B3NaSi (space group #166) by r2SCAN+rVV10 => mass density 2.37 g/cc, energy above the convex hull of competing phases -59 meV per atom, cohesive energy 5.11 eV/atom
GaIn3Nb3Pt4Ta (space group #23) by r2SCAN+rVV10 => mass density 11.73 g/cc, energy above the convex hull of competing phases 55 meV per atom, cohesive energy 5.90 eV/atom
AlCaLiMg2N4Sr (space group #12) by r²SCAN => mass density 3.44 g/cc, energy above the convex hull of competing phases 53 meV per atom, cohesive energy 4.16 eV/atom
Ga4Pt6Y (space group #187) by r²SCAN => mass density 13.40 g/cc, energy above the convex hull of competing phases 126 meV per atom, cohesive energy 5.23 eV/atom, DOS(EF) 0.38 per eV per atom
Heusler GeMnRu2 by r²SCAN => mass density 10.29 g/cc, energy above the convex hull of competing phases -156 meV per atom, cohesive energy 5.28 eV/atom, DOS(EF) 0.52 per eV per atom
NaCaSbTe3 (space group Imm2) by r2SCAN+rVV10 => mass density 5.03 g/cc, energy above the convex hull of competing phases 39 meV per atom, cohesive energy 3.23 eV/atom
N3SrZr2 (space group #164) by r²SCAN => mass density 6.34 g/cc, energy above the convex hull of competing phases -9 meV per atom, cohesive energy 6.29 eV/atom, DOS(EF) 0.22 per eV per atom
LaOsRuSi2 (space group #67) by r²SCAN => mass density 9.01 g/cc, energy above the convex hull of competing phases -2 meV per atom, cohesive energy 6.39 eV/atom, DOS(EF) 0.39 per eV per atom
As2Au2CaNa (space group #164) by r²SCAN => mass density 7.35 g/cc, energy above the convex hull of competing phases 22 meV per atom, cohesive energy 3.32 eV/atom, DOS(EF) 0.33 per eV per atom
C2Hg2Ta3 (space group #166) by GGA-PBEsol => mass density 15.56 g/cc, energy above the convex hull of competing phases 97 meV per atom, DOS(EF) 0.48 per eV per atom
TaTeW (space group #129) by r2SCAN+rVV10 => mass density 13.21 g/cc, cohesive energy 6.47 eV/atom, DOS(EF) 0.466 per eV per atom
Cu7Se4 (space group #141) by r²SCAN => mass density 6.89 g/cc, energy above the convex hull of competing phases 31 meV per atom, cohesive energy 3.54 eV/atom, DOS(EF) 0.55 per eV per atom
As2CsOs2 (space group #139) by r²SCAN => mass density 9.15 g/cc, energy above the convex hull of competing phases 129 meV per atom, cohesive energy 4.74 eV/atom, DOS(EF) 0.50 per eV per atom
B8CoMn (space group #10) by r²SCAN => mass density 4.62 g/cc, energy above the convex hull of competing phases 47 meV per atom, cohesive energy 5.88 eV/atom, DOS(EF) 0.20 per eV per atom
Bi2Cd3F10O (space group #5) by r2SCAN+rVV10 => mass density 7.49 g/cc, energy above the convex hull of competing phases 38 meV per atom, cohesive energy 3.74 eV/atom
As2Li2Ti (space group #164) by r2SCAN+rVV10 => mass density 4.16 g/cc, energy above the convex hull of competing phases 37 meV per atom, cohesive energy 3.69 eV/atom, DOS(EF) 0.18 per eV per atom
C2Ga2TaTi2 (space group #166) by r²SCAN => mass density 7.65 g/cc, energy above the convex hull of competing phases 70 meV per atom, cohesive energy 6.14 eV/atom, DOS(EF) 0.57 per eV per atom
C32Co8GaLi7O32 (space group #160) by r²SCAN => mass density 1.78 g/cc, cohesive energy 5.63 eV/atom
SnO (space group P213) by r²SCAN => mass density 6.14 g/cc, energy above the convex hull of competing phases 143 meV per atom, cohesive energy 4.27 eV/atom [observed: SnO (P4/nmm): density 6.45 g/cm³ (given as specific gravity), cohesive energy 833 kJ/mol (heats of formation)]
Zr6AlC4 (space group Cmcm) by r²SCAN => mass density 6.10 g/cc, energy above the convex hull of competing phases 25 meV per atom, cohesive energy 7.05 eV/atom
Ge20I4Sb3 (space group #223) by r2SCAN+rVV10 => mass density 5.99 g/cc, energy above the convex hull of competing phases 34 meV per atom, cohesive energy 3.58 eV/atom, DOS(EF) 0.44 per eV per atom
BBrMg2N2 (space group #187) by r²SCAN => mass density 2.93 g/cc, energy above the convex hull of competing phases 96 meV per atom, cohesive energy 4.60 eV/atom [observed: BBrMg2N2 (monoclinic): density 3.004 g/cm³ (powder, X-ray density)]
Y2Cu2O2(OH)SeS (space group R-3m) by r2SCAN+D4 => mass density 5.23 g/cc, energy above the convex hull of competing phases 49 meV per atom, DOS(EF) 0.25 per eV per atom
Al4BeNiO8 (space group #36) by r2SCAN+U => mass density 4.13 g/cc, energy above the convex hull of competing phases 28 meV per atom
Ag3CdO4 (space group #223) by r²SCAN => mass density 7.83 g/cc, energy above the convex hull of competing phases 46 meV per atom, cohesive energy 3.02 eV/atom, DOS(EF) 0.37 per eV per atom
Fr6Sb3Sc (space group #11) by r2SCAN+rVV10 => mass density 6.04 g/cc, energy above the convex hull of competing phases 5 meV per atom
ordered Hf0.75Zr0.25O2 (space group #1) by r²SCAN => mass density 9.00 g/cc, energy above the convex hull of competing phases 0 meV per atom, cohesive energy 7.75 eV/atom
CaIn2Pb4 (space group #2) by r²SCAN => mass density 8.84 g/cc, cohesive energy 2.77 eV/atom, DOS(EF) 0.50 per eV per atom
As2Ge2Hf3Ta2 (space group #62) by r²SCAN => mass density 12.44 g/cc, cohesive energy 6.04 eV/atom, DOS(EF) 0.488 per eV per atom
CuPdY3 (space group #146) by revTPSS => mass density 6.11 g/cc, DOS(EF) 1.31 per eV per atom
MgTa2O6 (magnesium tantalate) (space group #60) by r²SCAN => mass density 7.72 g/cc, energy above the convex hull of competing phases 48 meV per atom, cohesive energy 6.92 eV/atom
Ba2(SO4)2·H2O (space group #4) by r²SCAN => mass density 3.97 g/cc, cohesive energy 4.79 eV/atom